r2SCAN with HSE06 band edges predicts that N on S's site in Sc3InS6 [R3] (site 9b at 0.0 0.69 0.6) (remark: further charges may be stable) has a (+3/+1) level relative to the valence band maximum of 0.35 eV, a (+3/+1) level's depth below the conduction band minimum of 2.05 eV, a (+1/-1) level relative to the valence band maximum of 0.46 eV and a (+1/-1) level's depth below the conduction band minimum of 1.94 eV.
r2SCAN+rVV10 with HSE06 band edges gives an antimony monovacancy in příbramite (CuSbSe2) [Pnma, #62] (at the allowed chemical potentials that minimize its formation energy) (remark: further charges may be stable) a formation energy for E_F in the middle of the band gap of 0.62 eV.
HSE predicts that the (010) surface of K-phase YSiO2N [C2/c] (ending in 4 O over Y, half a plane of Y and 2 Si, from the bulk band edges) has an ionization energy of 6.02 eV.
r²SCAN predicts that the (011) surface plane of lanthanum gadolinium oxide (La7GdO12) [I212121, #24] (top layer La4O6, then LaO2, from the bulk band edges) has an E_vac − E_CBM of 0.48 eV.
r2SCAN with HSE06 band edges predicts that a manganese dopant on a lithium site in ilmenite-type LiNbO3 (at the allowed chemical potentials that minimize its formation energy) (remark: further charges may be stable) has an E_f(q = -1, E_F = E_VBM) of 5.30 eV, an E_f(q = -2, E_F = E_VBM) of 9.85 eV, an E_f(q = -3, E_F = E_VBM) of 14.52 eV and an E_f(q = -4, E_F = E_VBM) of 19.78 eV.
r2SCAN with HSE06 band edges gives a barium monovacancy in barium lanthanum tantalum oxide (Ba2LaTaO6) [C2/m, #12] (remark: further charges may be stable) a (+2/-1) level relative to the valence band maximum of 0.73 eV, a (+2/-1) level's depth below the conduction band minimum of 4.36 eV, a (-1/-2) level relative to the valence band maximum of 1.13 eV and a (-1/-2) level's depth below the conduction band minimum of 3.97 eV.
r2SCAN with HSE06 band edges gives O vacancy in Ti3SnO8 [Immm] (site 4i at 0 0 0.31) (remark: further charges may be stable; By its imaginary polar vibration the perfect crystal would distort at 0 K, and these numbers are for the undistorted form) a number of unpaired electrons in the +2 charge state of 0.00 and a number of unpaired electrons in the +1 charge state of 1.
DD-RSH-CAM gives interstitial strontium in strontium tungsten oxide (Sr3W2O9) [C2/c, #15] (remark: further charges may be stable) a (+2/+1) level relative to the valence band maximum of 4.30 eV, a (+2/+1) level's depth below the conduction band minimum of 1.15 eV, a (+1/0) level relative to the valence band maximum of 4.51 eV and a (+1/0) level's depth below the conduction band minimum of 0.95 eV.